r²SCAN predicts that the wurtzite InAs(10-10) surface (P6_3mc) (d_slab = 7.4 Å) has a specific surface energy of 0.5 J/m². In the lab, InAs (F-43m) shows a surface energy of 0.43 J/m² (single crystal, (110) face, indentation). GGA-PBEsol predicts that the (010) surface of Ca2SnO4 (Pbam) (4.8 Å film) has a specific surface energy of 1.4 J/m². EAM (force field) gives the TiMoAl6(010) surface (C2/m) (d_slab = 7.6 Å) a specific surface energy of 1.1 J/m². MACE-MPA-0 (machine-learned potential) predicts that the ZrHfO4(100) surface (I-4m2) (d_slab = 8.0 Å) has a specific surface energy of 0.8 J/m². WC gives the NiAs-type VP(10-10) surface (d_slab = 8.0 Å) (remark: doubtful: it includes the strain energy of another functional's geometry) a specific surface energy of 1.9 J/m². GGA-PBEsol gives the IrNiSi2(110) surface (Pmm2) (d_slab = 6.7 Å) a specific surface energy of 1.4 J/m². MACE-MPA-0 (machine-learned potential) gives the Sc4O3Se2S(100) surface (C2) (d_slab = 13.2 Å) (remark: doubtful: the cells may differ in a second way, such as a distortion that only some of them made, so their differences needn't come from the stated change) a specific surface energy of -0.1 J/m². RPBE gives the Li2F(11-20) surface (P-3m1) (d_slab = 7.2 Å) (remark: doubtful: it includes the strain energy of another functional's geometry) a specific surface energy of 0.4 J/m².